Calculated properties

| crystal | space group | system | theory | remark | result |
|---|---|---|---|---|---|
| HoNi4Au | F-43m | iron atom occupying a nickel lattice site, 25% Fe doping | HISS | - | DOS within ~0.4 eV of EF 0.352 states/eV per atom; spin polarisation in the vicinity of the Fermi level 3.12 %; net spin magnetization integrated over the cell 8.601 Bohr magnetons; maximum site-projected spin moment 3.888 Bohr magnetons |
| Ti8Ga4CN3 | P-3m1 | aluminum atom occupying a gallium lattice site (site 1 of 2), 25% Al doping | HSE06 | - | DOS within ~0.4 eV of EF 0.294 states/eV per atom |
| AgCuPS4 | I-4 | germanium atom occupying a phosphorus lattice site, substituted fraction x = 1/5 | PBEsol | - | DOS within ~0.4 eV of EF 0.601 states/eV per atom |
| Hf3Cu | P4/mmm | molybdenum atom occupying a hafnium lattice site (13-fold site), substituted fraction x = 1/24 | HSEsol | - | DOS within ~0.4 eV of EF 0.670 states/eV per atom |
| CaAg2Cu9 | C2/m | neutral silver-on-copper antisite (site 1 of 3), periodic cell with 36 atoms | BEEF-vdW | - | DOS within ~0.4 eV of EF 0.320 states/eV per atom |
| Zr2Co3Al | P63/mmc | - | PBEsol+SOC | - | DOS within ~0.4 eV of EF 0.979 states/eV per atom |
| Cu6Zn6In | C2/m | neutral Cu-on-Zn antisite (site 3 of 3), 26-atom cell | HISS | - | DOS within ~0.4 eV of EF 0.188 states/eV per atom |
| Ti5Si2Bi | Fmmm | aluminum atom occupying a silicon lattice site, substituted fraction x = 1/8 | HSE12s | - | DOS within ~0.4 eV of EF 0.768 states/eV per atom |
| YMnSi | Pnma | - | r2SCAN | - | DOS within ~0.4 eV of EF 0.631 states/eV per atom; maximum site-projected spin moment 3.776 Bohr magnetons |
| B1 hafnium nitride | - | chlorine atom occupying a nitrogen lattice site, substituted fraction x = 1/27 | PBEsol | - | DOS within ~0.4 eV of EF 0.319 states/eV per atom |
| Ni2In2Bi | P3m1 | - | HISS | - | DOS within ~0.4 eV of EF 0.348 states/eV per atom |
| Ba3Pd3GaSi2Ge6 | Fmm2 | - | PBEsol | - | DOS within ~0.4 eV of EF 0.357 states/eV per atom; energy relative to the composition-weighted average of BaPdSiGe2 and BaPdGaGe2 in their I4mm forms -2.323 meV per atom |
| Co4PtNi4 | I4/mmm | neutral Ni vacancy, 27-atom cell | r2SCAN+rVV10 | - | DOS within ~0.4 eV of EF 0.888 states/eV per atom; spin polarisation in the vicinity of the Fermi level -67.84 %; net spin magnetization integrated over the cell 32.14 Bohr magnetons; maximum site-projected spin moment 2.073 Bohr magnetons |
| Ti2NiAl | I4/mmm | neutral Al-on-Ni antisite, 32-atom cell | PBEsol | doubtful: it relaxed to a cell whose proportions differ from the given one's by over 8% | DOS within ~0.4 eV of EF 1.044 states/eV per atom |
| Y4N3 | Pm-3m | carbon atom occupying a nitrogen lattice site, substituted fraction x = 1/24 | HISS | - | DOS within ~0.4 eV of EF 0.286 states/eV per atom |
| La4BiAs2 | P21/m | aluminum atom occupying an arsenic lattice site, substituted fraction x = 1/8 | r2SCAN | - | DOS within ~0.4 eV of EF 0.756 states/eV per atom |
| MgNi | P63/mmc | neutral magnesium-on-nickel antisite, periodic cell with 36 atoms | TASK | - | DOS within ~0.4 eV of EF 0.610 states/eV per atom |
| Ti5In2N3 | R-3m | bismuth atom occupying an indium lattice site, substituted fraction x = 1/8 | PBEsol | - | DOS within ~0.4 eV of EF 0.550 states/eV per atom |
| Mg2Rh | I4/mmm | neutral Rh vacancy, 27-atom cell | r2SCAN | - | DOS within ~0.4 eV of EF 0.339 states/eV per atom |
| ZrWC2 | P3 | hafnium atom occupying a zirconium lattice site (6-fold site), substituted fraction x = 1/9 | r2SCAN | - | DOS within ~0.4 eV of EF 0.392 states/eV per atom |
| AgAl | P3m1 | Zn substituting for Al (site 1 of 3), 16.7% Zn | r2SCAN | - | DOS within ~0.4 eV of EF 0.294 states/eV per atom |
| Ti4Co7Ge6 | Im-3m | tin atom occupying a cobalt lattice site (6-fold site), substituted fraction x = 1/14 | PBEsol | - | DOS within ~0.4 eV of EF 0.929 states/eV per atom; spin polarisation in the vicinity of the Fermi level 3.16 %; maximum site-projected spin moment 0.069 Bohr magnetons |
| Ti3TaNb2GeSi2 | Amm2 | - | r2SCAN+SOC | - | DOS within ~0.4 eV of EF 0.733 states/eV per atom |
| Ca2Pd4Ga3Sb | P-4m2 | neutral calcium-on-palladium antisite (site 1 of 3), periodic cell with 30 atoms | PBEsol | - | DOS within ~0.4 eV of EF 0.452 states/eV per atom |